Computed values

WC-type HfS | mBEEF | electronic density of states near the Fermi level (within about 0.4 eV): 0.092 states/eV per atom